Simulation summary

crystal & symmetry & theory & remark & result \\
\hline
russellite bismuth tungsten oxide & - & DD-r2SCANH with spin-orbit coupling & - & calculated band gap 3.73 eV \\
tetragonal ordered Sr$_{0.5}$Ca$_{0.5}$Er$_3$Ir$_7$Si$_7$ & P4mm, tetragonal & DFT-r2SCAN & 4f moments left out & net spin moment 0.00 μB/atom \\
triclinic MnAl$_4$Cr$_3$O$_{12}$ & P$\bar{1}$, triclinic & r2SCAN+U & - & net spin moment 0.00 μB/atom \\
trigonal Ca$_4$Zn$_4$As$_2$Te$_3$Se$_2$ & P$\bar{3}$m1, trigonal & r2SCAN+rVV10 & - & average volume per atom 25.5 Å³ per atom \\